Calculated properties

ordered Ga0.75Al0.25Sb (space group Cm) by DFT (PBEsol) => a-axis length 14.21 angstrom, length of lattice vector b 8.642 angstrom, cell parameter along the c axis 10.30 angstrom
HfNBr, S substituting for Br in a sheet, 1 in 8 by DFT (PBEsol) => a-axis length 3.577 angstrom, separation of the outermost nuclei along the surface normal 6.520 angstrom, average distance from the impurity site to the 6 nearest atoms 2.814 angstrom, areal strain based on area per atom -0.404 %
SiZr2 (space group I4/mcm), Hf atom occupying a Zr lattice site (HfZr), 1 in 16 by DFT (PBEsol) => a-axis length 6.555 angstrom, cell parameter along the c axis 5.259 angstrom, average distance from the impurity site to the 15 nearest atoms 3.179 angstrom, ΔV_atom/V_atom -0.242 %
MoReS2Te2 (space group Imm2), Bi atom occupying a Te lattice site (BiTe) (next to 2 Mo and 1 Re), 12.5% Bi by DFT (r2SCAN) => a-axis length 7.035 angstrom, length of lattice vector b 7.428 angstrom, cell parameter along the c axis 10.30 angstrom, average distance from the impurity site to the 3 nearest atoms 2.985 angstrom, ΔV_atom/V_atom 1.032 %